With DFT-HSE06, we obtain for SrLa2Te2F4 (I4/mmm) a volume per atom of 21 Å³/atom. Calculations on SSc4 (R-3m) (pressure: 0.5 GPa) with DFT-HSE06 (remark: without LO-TO splitting) yield a highest Γ-point phonon frequency of 343 cm-1.